P-4m2 phase of InAlP2 with silicon substituted for 6.25% of its indium atoms (6.8×10²⁰ dopants per cm³), ordered alloy, periodic array of neutral dopants, at the undoped r2SCAN lattice, no spin-orbit coupling by LAK on r²SCAN geometries (remark: the same calculation in HSE06 missed its lab check) => theoretical doped-minus-undoped band gap difference using the host-like band edges -0.037 eV
Zn-substituted BAs (F-43m, 1.56% Zn occupancy on the B site, 5.7×10²⁰ cm⁻³), periodic array of neutral dopants, at the undoped r2SCAN lattice, no spin-orbit coupling by TASK on r²SCAN geometries (remark: the same calculation in HSE06 missed its lab check) => theoretical doped-minus-undoped band gap difference using the host-like band edges -0.126 eV
CdTe (F-43m) with I on 3.12% of the Te sites (4.5×10²⁰ cm⁻³), periodic array of neutral dopants, at the undoped r2SCAN+rVV10 lattice, no spin-orbit coupling by HSE06 on r²SCAN geometries (remark: this method missed its lab check) => theoretical doped-minus-undoped band gap difference using the host-like band edges -0.031 eV
P6_3mc GaN with a substitutional F_N concentration of 6.1×10²⁰ cm⁻³ (1.39% of N sites), periodic array of neutral dopants, at the undoped r2SCAN lattice, site symmetry m, no spin-orbit coupling by LAK on r²SCAN geometries (remark: not checked against measurements; another form is close in energy, and other methods may prefer it; other states lie between the host-like edges) => theoretical doped-minus-undoped band gap difference using the host-like band edges 0.199 eV
P-4m2 phase of InAlP2 with tin substituted for 6.25% of its indium atoms (6.8×10²⁰ dopants per cm³), ordered alloy, periodic array of neutral dopants, at the undoped r2SCAN lattice, no spin-orbit coupling by TASK on r²SCAN geometries (remark: not checked against measurements; the band edge that is followed isn't the host's outermost in this method; its carriers are neither clearly free nor bound) => theoretical doped-minus-undoped band gap difference using the host-like band edges -0.038 eV
MgZnO2 in space group Pmc2₁ with 3.12% Hf substitution on the Mg sublattice, 6.6×10²⁰ cm⁻³, ordered alloy, periodic array of neutral dopants, at the undoped r2SCAN lattice, no spin-orbit coupling by r²SCAN (remark: the same calculation in HSE06 missed its lab check) => theoretical doped-minus-undoped band gap difference using the host-like band edges -0.081 eV
Si3Ge (P-4m2) with Tl on 12.5% of the Ge sites (1.5×10²¹ cm⁻³), ordered alloy, periodic array of neutral dopants, at the undoped r2SCAN lattice, no spin-orbit coupling by TASK on r²SCAN geometries (remark: the same calculation in HSE06 missed its lab check) => theoretical doped-minus-undoped band gap difference using the host-like band edges -0.320 eV
2H-MoS2:Hf (P63/mmc, [Hf] = 7.7×10²⁰ cm⁻³, 4.17% of Mo sites), bulk layered crystal, periodic array of neutral dopants, at the undoped r2SCAN+rVV10 lattice, no spin-orbit coupling by LAK on r²SCAN+rVV10 geometries (remark: not checked against measurements; its carriers just fill a band of the ordered array, and might be free in a random alloy) => theoretical doped-minus-undoped band gap difference using the host-like band edges -0.082 eV
β-Ga2O3 (space group C2/m) doped with 9.5×10²⁰ cm⁻³ Ta substituting for 2.5% of the Ga, periodic array of neutral dopants, site beside 6 O, at the undoped r2SCAN lattice, site symmetry m, no spin-orbit coupling by r²SCAN (remark: the same calculation in HSE06 missed its lab check) => theoretical doped-minus-undoped band gap difference using the host-like band edges 0.050 eV
N_S-doped HfS2 (P-3m1) at 2.08% site fraction, 6.2×10²⁰ N/cm³, bulk layered crystal, periodic array of neutral dopants, at the undoped r2SCAN+rVV10 lattice, no spin-orbit coupling by HSE06 on r²SCAN+rVV10 geometries (remark: this method missed its lab check) => theoretical doped-minus-undoped band gap difference using the host-like band edges 0.086 eV
N-substituted InP (F-43m, 1.56% N occupancy on the P site, 3.1×10²⁰ cm⁻³), periodic array of neutral dopants, at the undoped r2SCAN+rVV10 lattice, no spin-orbit coupling by LAK on r²SCAN geometries (remark: the same calculation in HSE06 missed its lab check) => theoretical doped-minus-undoped band gap difference using the host-like band edges -0.350 eV
cubic SrTiO3 (Pm-3m) with Ce/(Ce+Ti) = 3.7% (6.2×10²⁰ cm⁻³), periodic array of neutral dopants, at the undoped r2SCAN lattice, no spin-orbit coupling by LAK on r²SCAN geometries (remark: the same calculation in HSE06 missed its lab check; forms that distort the whole host were lower) => theoretical doped-minus-undoped band gap difference using the host-like band edges 0.054 eV